Crystal & Space group & Case & Method & Remark & Result & lab value \\
\hline
Hf2Se & - & (0001) thin film, about 12 Å thick & DFT (LDA) & - & density of states within about 0.2 eV of the Fermi energy 1.233 states/eV per atom & - \\
CsVCl6 (010) & C2/m & 6.9 Å film & DFT-HSE06 & - & calculated electronic band gap 2.13 eV & - \\
ScPbIO6 & P312 & (11-20) surface, 5.4 Å film & HSEsol & - & ionization potential 7.82 eV & - \\
TiNbCN & I41md & Sb_Nb center, 1 in 8 & r²SCAN+SOC & doubtful: it includes the strain energy of another functional's geometry & substitution energy 6.52 eV & - \\
Au2InSn2Sb & R3m & neutral Au_Sn center (next to 4 Au, 3 Sb and 3 Sn), 24-atom cell & DFT-r2SCAN & - & density of states within about 0.4 eV of the Fermi energy 0.358 states/eV per atom & - \\
antiperovskite Ti3InN & - & Sn_Ti center, 8.33% Sn & DFT-HSE06 & - & calculated E_gap (HOMO-LUMO) 0.000 eV & - \\
CaLaRh4In2 & P-6m2 & (11-20) surface, 11.3 Å film & DFT-HSE06 & - & density of states within about 0.2 eV of the Fermi energy 0.466 states/eV per atom & - \\
W3Mo2S10 & Cm & 2D form, 2 layers & PET-OMAD-S+D3(BJ) (machine-learned potential) & - & cleaving energy 0.94 J/m2 & - \\
PdNi2Al3 (101) & P4/mmm & 11.1 Å film & DFT-PBEsol & - & surface formation energy 2.19 J/m2 & - \\
ZrMoSi (001) & Pnma & 16.3 Å film & MS-B86bl & - & calculated electronic band gap 0.00 eV & - \\
Sn2Pt2S5Se3 & P3m1 & Ga_Pt center (next to 6 S), 1 in 6 & r²SCAN+D3(BJ) & doubtful: two programs disagree under rev-vdW-DF2 & unit-cell edge length c 22.22 Å & - \\
GeBi2Te4 & R-3m & Ti_Bi center, 1 in 8 & DFT-HSE06 & doubtful & calculated width of the largest electronic gap close to E_F 1.017 eV & undoped GeBi2Te4 (R-3m): band gap 0.2 eV (0 K) \\
La7Ni16 & Fmm2 & Pt_Ni center (6-fold site), 1 in 32 & MACE-MPA-0 (machine-learned potential) & - & substitution energy -1.32 eV & - \\
Ta2VC2Si & I4mm & neutral Va_Si center, 30-atom cell & DFT-HSE06 & - & density of states within about 0.4 eV of the Fermi energy 0.251 states/eV per atom & - \\
In4Al3AsSb6 & Cm & neutral As_i center, 42-atom cell, from the pure elements & DFT-r2SCAN & doubtful: it includes the strain energy of another functional's geometry & formation energy E_f 2.08 eV & - \\
Ni17PtSi6 & C2 & - & DFT-HSE06 & - & density of states within about 0.4 eV of the Fermi energy 0.379 states/eV per atom & - \\
LaRu2GeN & Cmcm & neutral Va_La center, 30-atom cell & MS0 & - & density of states within about 0.4 eV of the Fermi energy 0.579 states/eV per atom & - \\
MgRuO4 (001) & P21/c & 7.5 Å film & SevenNet-l3i5 (machine-learned potential) & - & surface formation energy 0.83 J/m2 & - \\
Rb3NiO2 & P42/mnm & Rh_Ni center, 1 in 4 & r²SCAN+rVV10 & - & substitution energy 0.57 eV & - \\
Sc3TiIr4 & P4/mmm & neutral Va_Ir center (next to 6 Ir, 4 Sc and 4 Ti), 32-atom cell, from the pure elements & vdW-DF2 & doubtful: it includes the strain energy of another functional's geometry & formation energy E_f 1.54 eV & - \\
V3Mo3B4 & C2 & Zr substituting for V (12-fold site), 1 in 9 & MACE-MPA-0 (machine-learned potential) & - & substitution energy 1.38 eV & - \\
chalcopyrite AgGaTe2 & - & In_Ag center, 1 in 8 & DFT-HSE06 & doubtful: it includes the strain energy of another functional's geometry & substitution energy 1.65 eV & - \\
CoNi4 & I4/m & (110) surface, 11.6 Å film & DFT-PBEsol & - & magnetization M 0.87 μ_B/atom & - \\
Zr2Co2Sn (110) & Cmmm & 14.9 Å film & PET-OMat-S (machine-learned potential) & - & surface formation energy 1.53 J/m2 & - \\